Calculated properties

Task: estimate the r2SCAN result for Si on Ga's site next to a vacancy of Ga in zinc-blende GaP in F-43m (charge 0, Cs symmetry, local vibrational mode: the highest of 4, mainly a stretch of P-Si) (remark: the ground state's spin is unsure).
Answer: share of the mode's kinetic energy (on the defect's Si) 0.58, share of the mode's kinetic energy (on a P 2.24 Å from the defect's Si) 0.31, share of the mode's kinetic energy (on a P 2.30 Å from the defect's Si) 0.06 and angle of the motion from a ⟨111⟩ direction (for the defect's Si) 16 degrees

Q: What does binary-encounter-Bethe (BEB) theory on G0W0 levels//ωB97X-D3(BJ) give for gaseous SiMe3(dmp) (name: (3-dimethylaminopropyl)trimethylsilane) (remark: this method missed its lab check)?
A: The peak total electron-impact ionization cross section is 30.7 Å².

Q: What does r2SCAN give for an ordered alloy with boron at a site fraction x = 1/4 on the aluminum sublattice of aluminum nitride (AlN) in P63mc (wurtzite structure, neutral Al3BN4 cell of symmetry Cm, B fills whole (0001) planes, in tension along [0001], other stresses relaxed) (remark: the cell distorts with no load, and only one orientation of that was followed; B has broken a bond, so the cell is no longer wurtzite)?
A: The transverse strain (along [-12-10], at 1% tensile strain) is -0.2 %, the transverse strain (along [-12-10], at 2.5% tensile strain) is -0.4 %, the transverse strain (along [-12-10], at 5% tensile strain) is -0.7 %, the transverse strain (along [-12-10], at 7.5% tensile strain) is -0.9 %, the transverse strain (along [-12-10], at 10% tensile strain) is -1.0 % and the transverse strain (along [-12-10], at 12.5% tensile strain) is -1.2 %.

Task: estimate the r2SCAN+rVV10 result for the band of the umbrella of CH3 bonded to In (one mode per cell) at the reacting site after the step InMe3 → InMe2* + Me* on bare Mo(110) (1.1 nm² cell) (remark: such values missed their lab check in r2SCAN+rVV10; the product may have lower forms).
Answer: harmonic wavenumber 1155 cm-1 and harmonic wavenumber with D in place of H 892 cm-1

Q: What does ωB97M(2) with measured sublimation enthalpies and rev-vdW-DF2's formation energy of the solid give for the reaction Ni(iPr-dad)2(g) + 3/4 [AlH(CH3)2]2(g) → NiAl(s) + 1/2 Al(CH3)3(g) + 4 CH3CH(CH3)NCH2(g) + 1/2 CH3CCH(g) (iPr-dad: 1,4-diisopropyl-1,4-diazabutadiene) (remark: the same calculation in ωB97M-V missed its lab check)?
A: The reaction enthalpy at 298 K is 1.21 eV.

Task: estimate the harmonic transition-state theory on optB88-vdW//rev-vdW-DF2 result for the reaction AlH(CH3)2* → AlH(CH3)* + CH3* on Al/Ir-terminated IrAl(110) precovered with 9.8 F per nm² (simulation cell of 1.02 nm² in the surface plane) (remark: the same calculation in rev-vdW-DF2 missed its lab check on clean surfaces' barriers; the surface itself rearranges; the layer rearranges into a higher form than its reference, and a lower one may exist; an adsorbed state may be short-lived; the layer has a lower arrangement that the search missed; the saddle has no imaginary mode on a rigid slab; the search may have missed a lower arrangement of the layer; may include a further rebuilding of the surface).
Answer: log10 of the backward rate constant in s⁻¹ (300 °C, per site at unit coverages) 6.7

Q: What does HSE06 on r2SCAN geometries give for an In atom (bonded to 5 O; to 4 O without the defect; 3.61 Å from the defect) at interstitial H (charge -1; as a hydroxyl; nearest metals In at 2.6 Å, In at 2.7 Å, In at 2.8 Å, In at 3.5 Å and In at 3.6 Å) in In2O3 in the amorphous state (remark: such values missed their lab check, which had only other elements; a learned potential made the glass; the structure isn't a minimum in HSE06; it may ionize in a larger cell; metals trap two of the electrons, and in HSE06 such forms are almost never as stable as charge +1; includes a lasting rearrangement of the glass)?
A: The quadrupole coupling C_Q of ¹¹⁵In is -211 MHz.

Q: What does TASK give for interstitially incorporated H close to where an amorphous SiO2 film meets a single layer of MoS2 (monolayer MoS2, 0.4 Å from interface 1, O CN = 1 at q = +1, H CN = 1 at q = -1) (remark: one site in one model; a metastable level in HSE06; the defect moves or rebonds away from this site; its depth differs with its charge; the same calculation in HSE06 missed its lab check)?
A: The transition level above valence band of monolayer MoS2 (0/-1) is 0.67 eV.

Q: What does binary-encounter-Bethe (BEB) theory on G0W0 levels//ωB97X-D3(BJ) give for gaseous GeH(NH2) (name: amidohydridogermanium) (remark: not checked against measurements)?
A: The electron-impact ionization rate coefficient (Maxwellian electrons, kT = 2 eV) is 4.1e-16 m³/s, the electron-impact ionization rate coefficient (Maxwellian electrons, kT = 3 eV) is 2.7e-15 m³/s, the electron-impact ionization rate coefficient (Maxwellian electrons, kT = 5 eV) is 1.4e-14 m³/s and the electron-impact ionization rate coefficient (Maxwellian electrons, kT = 10 eV) is 6.2e-14 m³/s.

Q: What does DD-PBE0 on HSE06 geometries give for Mg on Zr's site next to Y on Zr's site in monoclinic ZrO2 in P21/c (charge 0, spin 1/2, about C1 symmetry, nucleus: Zr with 7 O at 2.06 to 2.32 Å, 2.32 Å from the atom with the most spin) (remark: the sign means little, as η is near 1)?
A: The quadrupole coupling eQVzz/h of ⁹¹Zr is -39.0 MHz.

Q: What does HSE06+D3(BJ) give for the S_O substitutional defect near the interface of amorphous HfO2 on 1L WS2 (within a-HfO2, 6.0 Å beyond interface 1, first shell of 3 Hf) (remark: one site in one model; one charge is only metastable; this method missed its lab check)?
A: The transition level above valence band of monolayer WS2 (+1/0) is -0.01 eV, the transition level below conduction band of monolayer WS2 (+1/0) is 2.08 eV, the transition level above valence band of amorphous HfO2 (+1/0) is 1.29 eV and the transition level below conduction band of amorphous HfO2 (+1/0) is 4.27 eV.

Task: estimate the G0W0 from r2SCAN + r2SCAN relaxation energies result for Ru on Zn's site in MgZn7Se8 in F-43m (an ordered alloy, on the 4b site with 4 Se neighbours at a mean 2.47 Å) (remark: less sure for a partly filled d or f shell; the host's gap may be too narrow; not converged with the cell's size; not checked against measurements).
Answer: transition level above valence band (+2/+1) 0.83 eV

Q: What does PBEsol give for randomly placed Ni atoms on Cu sites in CuAl2 in I4/mcm (6.2 per 100 lattice sites, or 19% of the Cu sites)?
A: The density is 4.52 g/cm³ and the volume change from the perfect crystal with as many sites (uncertain by 0.5 points or more) is -1.3 %.

Q: What does RPBE//rev-vdW-DF2 give for the surface reaction TiF4_ads → TiF3_ads + F_ads on C54-type TiSi2(131) terminated by both Si and Ti atoms (axis convention a < b < c) (remark: the barrier may be too low, as DFT didn't follow the whole path)?
A: The activation barrier from the adsorbed reactant is 0.21 eV and the energy of the transition state relative to the gas-phase reactant is -1.38 eV.

Q: What does r2SCAN give for antipolar o-ZrO2 (Pbca) with 3.12% Be cation substitution compensated by 1.56% vacancies on the O sublattice (epitaxially strained to the (001) plane of the polar phase at +2% biaxial strain, in its own lowest-energy orientation, single Zr31BeO63 SQS) (remark: not checked against measurements)?
A: The shortest edge of the pseudocubic cell is 4.956 Å, the middle edge of the pseudocubic cell is 5.191 Å and the longest edge of the pseudocubic cell is 5.391 Å.

Task: estimate the PBEsol result for the band of the symmetric C-H stretch of CH3 bonded to C (one mode per cell) at the reacting site before the step O-Ru(EtCp)* + N2H4 → O-Ru(NHNH2)* + EtCpH (earlier: Ru(EtCp)(dmpd) binds at O-H and loses dmpd as Hdmpd; dmpd = 2,4-dimethylpentadienyl) on (101)-oriented alpha-cristobalite SiO2 with 4.9 Q3 Si-OH surface sites per nm² (lateral cell size 1.6 nm²) (remark: not checked against measurements; another conformer than in r2SCAN+rVV10).
Answer: infrared intensity (per cell, field normal to the surface) 0.0 km/mol